Simulation summary

formula & symmetry & theory & calculated widest gap near the Fermi level [eV] & calculated gap between filled and empty levels [eV] \\
\hline
InGaSe2 & P3m1 & PBE0@PBE & 1.644 & 1.644 \\